{"compound": "a shorted capacitor of wurtzite AlN (0001) between Pt(111) electrodes", "system": "8 cation planes thick, fcc Pt strained to fit the film, single domain, with 1/3 O added for each outermost cation at its top interface", "method": "LDA on r2SCAN+rVV10 geometries", "remark": "not checked against measurements; an electrode reconstructed; an interface reacted; such voltages were far off in lab checks, mostly with the wrong sign", "built-in voltage (top electron barrier minus bottom, at zero displacement field) [V]": -0.69}